DFT results

Compound, Space group, Case, Method, Result
ordered Cd0.5Zn0.5Ge2O5, Amm2, -2.4% biaxial strain in the (001) plane, PBEsol, first-shell Zn bond distance (max.) 2.280 Å; ε_⊥ (normal to the (001) plane) 3.213 %
Sc3YGaN5, R3m, -, r2SCANh, theoretical band gap 1.33 eV